Crystal; Symmetry; Case; Theory; Remark; Result
Cu₆TaNbSe₈; F4̄3m, cubic; W_Nb, in the growth regime where the defect forms most readily; r2SCAN with HSE06 band edges; further charges may be stable; formation energy (EF = Eg/2) 0.23 eV
Cr₀.₇₅Mo₀.₂₅; Im3̄m, cubic; random alloy; r2SCAN; -; volume 13.7 Å³/atom